Within LDA, the neutral point defect Cd_Zn in Cd3ZnSe2Te2 (Pmm2, orthorhombic) (32-atom cell, from the pure elements) (remark: doubtful: it includes the strain energy of another functional's geometry) is found to have an E_f of -0.19 eV. Within PBEsol, a neutral Se vacancy in CsCuSe (Cmcm) (36-atom cell, from the pure elements) is found to have an E_f of 3.30 eV. A neutral Se vacancy (next to 3 In) in a sheet of InSe2 (24-atom cell, In-rich) was studied in HSE06 (remark: doubtful: it includes the strain energy of another functional's geometry), where its E_f equals 1.44 eV. A neutral Sn vacancy in Y5Ni2Sn (Fmmm) (32-atom cell, from the pure elements) was studied in LDA (remark: doubtful: it includes the strain energy of another functional's geometry), where its E_f equals 3.24 eV. Within r2SCAN, the neutral point defect Vac_Pt (site 2 of 4) in Sc2VPt9 (P4/mmm, tetragonal) (24-atom cell, from the pure elements) (remark: doubtful: it includes the strain energy of another functional's geometry) is found to have an E_f of 1.58 eV. The neutral point defect Be_Ge in BeGePAs (Cc, monoclinic) (40-atom cell, from the pure elements) was studied in HSE06 (remark: doubtful: it includes the strain energy of another functional's geometry), where its E_f equals 1.66 eV. The neutral point defect V_Li in RbLiBr2 (Immm, orthorhombic) (40-atom cell, from the pure elements) was studied in r2SCAN, where its E_f equals 4.42 eV. Within optPBE-vdW, the neutral point defect V_Sb in Ga4NP2Sb (Pmm2, orthorhombic) (32-atom cell, from the pure elements) (remark: doubtful: it includes the strain energy of another functional's geometry) is found to have an E_f of -0.88 eV. Within r²SCAN+SOC, the neutral point defect B_i in Ag9Cu (Pmmm, orthorhombic) (40-atom cell, Cu-rich) (remark: doubtful: it includes the strain energy of another functional's geometry) is found to have an E_f of 1.62 eV. Within r²SCAN+D3(BJ)-ATM, a neutral Y interstitial in YNbSn (P4/nmm) (24-atom cell, from the pure elements) is found to have an E_f of 3.54 eV. Within N12, the neutral point defect S_Ga in HfGaS (P4/nmm, tetragonal) (48-atom cell, from the pure elements) (remark: doubtful: it includes the strain energy of another functional's geometry) is found to have an E_f of -0.75 eV. Within PBEsol, the neutral point defect H_i in Ge7SSe5Te (Cm, monoclinic) (42-atom cell, from the pure elements) is found to have an E_f of 1.08 eV. Within r2SCAN, the neutral point defect V_Al (next to 9 Al, 2 La and 1 Rh) in LaRhAl11 (P-1, triclinic) (26-atom cell, from the pure elements) is found to have an E_f of 0.70 eV. The neutral point defect Pt_In (site 2 of 2) in Ti12PtIn3 (P4/mmm, tetragonal) (32-atom cell, from the pure elements) was studied in HSE06 (remark: doubtful: it includes the strain energy of another functional's geometry), where its E_f equals -1.66 eV. Within rVV10, the neutral point defect Vac_Mo (site 1 of 2) in Mo2V2S3Te5 (P3m1, trigonal) (36-atom cell, from the pure elements) is found to have an E_f of 3.13 eV. Within r2SCAN, the neutral point defect V_Ni (5-fold site) in Ni5Ge3 (P6_3/mcm, hexagonal) (32-atom cell, Ni-rich) is found to have an E_f of 0.28 eV. A neutral S vacancy (site 2 of 2) in HgZn5S4Te2 (R3) (24-atom cell, from the pure elements) was studied in LDA (remark: doubtful: it includes the strain energy of another functional's geometry), where its E_f equals 3.14 eV. Within HSE06, the neutral point defect V_Al (site 1 of 2) in ScAlN2 (P2/m, monoclinic) (48-atom cell, from the pure elements) (remark: doubtful: it includes the strain energy of another functional's geometry) is found to have an E_f of 9.24 eV. The neutral point defect V_Rh in WMoRh2 (I4/mmm, tetragonal) (32-atom cell, from the pure elements) was studied in HSE06 (remark: doubtful: it includes the strain energy of another functional's geometry), where its E_f equals 4.28 eV. Within r²SCAN+D3(BJ)-ATM, a neutral Sc vacancy (site 2 of 2) in Sc3In3Ga2N8 (P2/m) (32-atom cell, from the pure elements) is found to have an E_f of 8.50 eV. A neutral Cu interstitial in NbTeBr3 (P2/c) (40-atom cell, from the pure elements) was studied in BEEF-vdW (remark: doubtful: it includes the strain energy of another functional's geometry), where its E_f equals 0.89 eV. Within r²SCAN+SOC, a neutral Bi vacancy in MgZr6Bi2 (P31m) (27-atom cell, from the pure elements) (remark: doubtful: it includes the strain energy of another functional's geometry) is found to have an E_f of 3.79 eV. Within r2SCAN, a neutral As-on-P antisite (site 2 of 2) in In3PAsSb (Pmm2) (24-atom cell, from the pure elements) is found to have an E_f of -0.10 eV. The neutral point defect P_i in La2Pd5P2 (P4/mmm, tetragonal) (36-atom cell, from the pure elements) was studied in PET-OMAD-S (machine-learned potential), where its E_f equals -0.89 eV. The neutral point defect Sb_Pd (site 2 of 5) in Sc3Pd12Sb (P4/mmm, tetragonal) (32-atom cell, from the pure elements) was studied in vdW-DF3-opt2 (remark: doubtful: it includes the strain energy of another functional's geometry), where its E_f equals 2.09 eV. The neutral point defect V_Ta (site 5 of 7) in Ta13Mo3 (Amm2, orthorhombic) (32-atom cell, Ta-rich) was studied in HSE06 (remark: doubtful: it includes the strain energy of another functional's geometry), where its E_f equals 3.87 eV. Within SevenNet-l3i5 (machine-learned potential), the neutral point defect V_C in Sc4CSe3 (Cmmm, orthorhombic) (32-atom cell, from the pure elements) is found to have an E_f of 1.89 eV. Within r2SCAN, the neutral point defect Bi_Tl (site 1 of 2) in YTl2BiS4 (P2/m, monoclinic) (32-atom cell, from the pure elements) is found to have an E_f of 2.17 eV. The neutral point defect Vac_N (site 3 of 3) in Nb4VC2N3 (Amm2, orthorhombic) (50-atom cell, from the pure elements) was studied in SevenNet-l3i5 (machine-learned potential), where its E_f equals 2.09 eV. Within HSE06, the neutral point defect Cs_Rb in CsRbC2 (Pnma, orthorhombic) (32-atom cell, from the pure elements) (remark: doubtful: it includes the strain energy of another functional's geometry) is found to have an E_f of 0.13 eV. A neutral P vacancy in BaIr2BP (I4mm) (25-atom cell, from the pure elements) was studied in PBEsol, where its E_f equals 2.99 eV. The neutral point defect V_Se (site 1 of 5) in a sheet of Hf2TaSSe5 (27-atom cell, from the pure elements) was studied in r²SCAN+D3(BJ)+SOC (remark: doubtful: it includes the strain energy of another functional's geometry), where its E_f equals 3.28 eV.